DFT results

## Co2Rh (10-10) (P-3m1), 11.3 Å thick film
PBE results
mean NN distance: 2.457 Å
film thickness t from the outermost nuclear positions: 9.962 Å
shortest interatomic distance: 2.358 Å

## Al4CuAu (110) (Cmme), 4.4 Å thick film
PBEsol results
mean NN distance: 2.525 Å
film thickness t from the outermost nuclear positions: 2.802 Å
shortest interatomic distance: 2.462 Å

## SnFe3, (0001) film, ~8 Å thick, outermost Sn replaced by Ga
PBEsol results
mean NN distance: 2.478 Å
geometric thickness (center to center of the outermost atoms): 6.427 Å
distance from a substituent to the closest unsubstituted atom of the slab: 2.669 Å

## β-AlNi (110), 6.1 Å thick film
PBE results
mean NN distance: 2.463 Å
film thickness t from the outermost nuclear positions: 4.267 Å
shortest interatomic distance: 2.415 Å

## FeVO3 (R3c)
r2SCAN results
remark: doubtful
mean NN distance: 1.946 Å
c lattice constant: 13.59 Å

## Si2CGe (Pmn21), (100) surface, 8.4 Å film
PBEsol results
mean NN distance: 1.997 Å
film thickness t from the outermost nuclear positions: 8.118 Å
shortest interatomic distance: 1.805 Å

## NiCo2Si6 (100) (I4/mmm), 3.8 Å thick film
PBE results
mean NN distance: 2.296 Å
film thickness t from the outermost nuclear positions: 2.103 Å
shortest interatomic distance: 2.276 Å

## SnPb4Se5 (110) (I4/mmm), 9.1 Å thick film
PBEsol results
mean NN distance: 2.939 Å
film thickness t from the outermost nuclear positions: 5.973 Å
shortest interatomic distance: 2.854 Å

## NiPtGe2 (100) (Pmn21), 3.6 Å thick film
PBEsol results
mean NN distance: 2.459 Å
film thickness t from the outermost nuclear positions: 2.783 Å
shortest interatomic distance: 2.459 Å

## NiCoFe (010) (Imm2), 5.3 Å thick film
PBEsol results
mean NN distance: 2.435 Å
film thickness t from the outermost nuclear positions: 3.480 Å
shortest interatomic distance: 2.426 Å

## hexagonal NbSi2 (0001), 6.6 Å thick film
PBEsol results
mean NN distance: 2.580 Å
film thickness t from the outermost nuclear positions: 4.456 Å
shortest interatomic distance: 2.553 Å

## SiTe2 (110) (I-42d), 11.1 Å thick film
PBEsol results
mean NN distance: 2.463 Å
film thickness t from the outermost nuclear positions: 10.11 Å
shortest interatomic distance: 2.320 Å

## VHfSe4 (P2/m), sheet, 1 ML
PBE+D3(BJ) results
mean NN distance: 2.559 Å
geometric thickness (center to center of the outermost atoms): 3.253 Å
a-axis length: 3.535 Å
lattice parameter b: 6.143 Å

## MnAs (100) (Pnma), 8.1 Å thick film
PBEsol results
mean NN distance: 2.410 Å
film thickness t from the outermost nuclear positions: 8.063 Å
shortest interatomic distance: 2.370 Å

## WMoC2 (P-6m2), (11-20) surface, 7.2 Å film
r2SCAN results
mean NN distance: 2.117 Å
film thickness t from the outermost nuclear positions: 5.639 Å
shortest interatomic distance: 2.034 Å

## Sn2CGe (11-20) (P3m1), 5.9 Å thick film
PBE results
mean NN distance: 2.198 Å
film thickness t from the outermost nuclear positions: 5.083 Å
shortest interatomic distance: 1.470 Å

## Sc2AlN3 (001) (I4/mmm), 6.5 Å thick film
r2SCAN results
mean NN distance: 2.047 Å
film thickness t from the outermost nuclear positions: 4.140 Å
shortest interatomic distance: 2.023 Å

## SnSi (100) (I-4m2), 16.1 Å thick film
PBE results
mean NN distance: 2.752 Å
film thickness t from the outermost nuclear positions: 13.58 Å
shortest interatomic distance: 2.737 Å

## 3R-RhAgO2 (11-20), 4.7 Å thick film
PBE results
mean NN distance: 2.023 Å
film thickness t from the outermost nuclear positions: 2.949 Å
shortest interatomic distance: 1.993 Å

## CdAg2Li (110) (P4/mmm), 6.8 Å thick film
PBEsol results
mean NN distance: 2.688 Å
film thickness t from the outermost nuclear positions: 5.101 Å
shortest interatomic distance: 2.590 Å

## TiZrSe3Te (Pm), sheet, N = 5 layers
PBE+D3(BJ) results
mean NN distance: 2.618 Å
geometric thickness (center to center of the outermost atoms): 28.24 Å
average spacing between adjacent layers: 6.180 Å

## C11b MoGe2 (001), 16.4 Å thick film
PBEsol results
mean NN distance: 2.659 Å
film thickness t from the outermost nuclear positions: 14.94 Å
shortest interatomic distance: 2.638 Å

## GaInPAs (100) (Pmn21), 4.1 Å thick film
PBE results
mean NN distance: 2.411 Å
film thickness t from the outermost nuclear positions: 2.619 Å
shortest interatomic distance: 2.351 Å

## B20 CoSi (001), 8.9 Å thick film
PBE results
mean NN distance: 2.310 Å
film thickness t from the outermost nuclear positions: 7.342 Å
shortest interatomic distance: 2.290 Å